Calculated properties

non-crystalline GeS$_2$, reaction S-S + H2O → S-OH + H-S of one molecule with one S-S bond, at one 2.06 Å bond picked as typical, with the attacked S bonded to 1 S and 1 Ge, and the leaving S to 1 S and 1 Ge at an angle of 102° to the bond, at the transition state by r²SCAN+rVV10 (remark: a learned potential made the glass; the highest of 2 saddles) => QTAIM charge of the attacked S center 0.27 e, AIM charge on the departing sulfur atom -0.14 e, Bader charge on the O atom of the molecule -1.11 e, Bader charge on the transferred H atom 0.06 e